reaction RuCp2* + O* → Ru(cyclo[CCHCHCHCH])(Cp)* + OH* on Ru(10-11) by r2SCAN+rVV10//rev-vdW-DF2 (remark: this method puts whole depositions too far uphill) → reaction energy for separately adsorbed reactants and products -2.58 eV
elementary step CH3OH* + I* → CH3O* + HI* on Mo(321) by r2SCAN+rVV10//rev-vdW-DF2 (remark: not checked against measurements) → reaction energy for separately adsorbed reactants and products 0.88 eV
OH-terminated amorphous SiO2 (4.1 OH nm⁻²), reaction O-H* + Ru(acac)2(CO)2 → O-Ru(acac)(CO)2* + Hacac (Ru(acac)2(CO)2 = bis(acetylacetonato)dicarbonylruthenium), 1.45 nm² cell by r2SCAN+rVV10 (remark: not checked against measurements; one patch of a glass that a learned potential made; the slab has a lower form) → reaction energy before product desorption, relative to the separated reactants -0.94 eV, overall reaction energy, separated reactants to separated products 1.05 eV, overall energy change from isolated reactants to isolated products (with annealing of the surface) 0.81 eV, by-product desorption energy 2.00 eV